crystal	symmetry	case	functional	result	experiment
CsNO₂	Cmcm	-	r2SCAN+rVV10	crystallographic density Dx 3.72 g/cm³; energy relative to the most stable decomposition products 18 meV atom⁻¹; cohesive energy of the solid 3.85 eV/atom	CsNO2 (cubic, Pm-3m): density = 3.5 g/cm³
Cs₃(HF₂)₂I	Amm2	-	DFT-r2SCAN	crystallographic density Dx 4.12 g/cm³; energy relative to the most stable decomposition products 21 meV atom⁻¹; cohesive energy of the solid 3.41 eV/atom	-
hexagonal WC	P6̄m2	-	DFT-r2SCAN	crystallographic density Dx 15.62 g/cm³; energy relative to the most stable decomposition products -172 meV atom⁻¹; cohesive energy of the solid 7.97 eV/atom; electronic DOS g(EF) 0.14 per eV per atom	density = 15.7 g/cm³ (pore-free), cohesive energy = 376 kcal/mol
Ce₃Ta₂N₆	I4/mmm	-	DFT-r2SCAN	crystallographic density Dx 8.94 g/cm³; energy relative to the most stable decomposition products -43 meV atom⁻¹; cohesive energy of the solid 6.77 eV/atom	-
In(OH)₃	Cc	-	DFT-r2SCAN	crystallographic density Dx 4.50 g/cm³	In(OH)3 (cubic, Im-3): density = 4.4 g/cm³ (298 K)
Ni₁₂Al₈Si₄H	P1	spin-paired calculation	DFT-r2SCAN	crystallographic density Dx 6.22 g/cm³; cohesive energy of the solid 4.75 eV/atom; electronic DOS g(EF) 0.278 per eV per atom	-
Rb₂Sn₂O₃	C2/m	-	DFT-r2SCAN	crystallographic density Dx 4.64 g/cm³; cohesive energy of the solid 3.93 eV/atom	-
LiSrBi	Pnma	-	r2SCAN+rVV10	crystallographic density Dx 5.88 g/cm³; energy relative to the most stable decomposition products -84 meV atom⁻¹; cohesive energy of the solid 3.05 eV/atom	-
NaLaVO₄	P4/nmm	-	DFT-r2SCAN	crystallographic density Dx 5.14 g/cm³; energy relative to the most stable decomposition products 36 meV atom⁻¹; cohesive energy of the solid 5.96 eV/atom	-
Ni₃Ir₅	P4̄m2	-	DFT-r2SCAN	crystallographic density Dx 18.22 g/cm³; cohesive energy of the solid 6.18 eV/atom; electronic DOS g(EF) 0.848 per eV per atom	-
RbNbO₃	R3m	-	DFT-r2SCAN	crystallographic density Dx 5.48 g/cm³; energy relative to the most stable decomposition products 28 meV atom⁻¹; cohesive energy of the solid 5.84 eV/atom	-
Au2ZrBr6	C2/m	-	r2SCAN+rVV10	crystallographic density Dx 5.94 g/cm³; energy relative to the most stable decomposition products 76 meV atom⁻¹; cohesive energy of the solid 3.35 eV/atom	-
LaPtGeSi₂	P4/nmm	-	DFT-PBEsol	crystallographic density Dx 8.33 g/cm³; electronic DOS g(EF) 0.20 per eV per atom	-
antiperovskite Sc3InN	Pm-3m	-	DFT-r2SCAN	crystallographic density Dx 4.95 g/cm³; energy relative to the most stable decomposition products -113 meV atom⁻¹; cohesive energy of the solid 5.13 eV/atom; electronic DOS g(EF) 0.47 per eV per atom	-
K₂Ca₂Si₂O₇	P3̄1m	-	DFT-r2SCAN	crystallographic density Dx 3.10 g/cm³; energy relative to the most stable decomposition products 11 meV atom⁻¹; cohesive energy of the solid 5.65 eV/atom	-
AlTh₂GeTe₂	Immm	-	DFT-r2SCAN	crystallographic density Dx 8.20 g/cm³; energy relative to the most stable decomposition products 69 meV atom⁻¹; cohesive energy of the solid 4.98 eV/atom; electronic DOS g(EF) 0.41 per eV per atom	-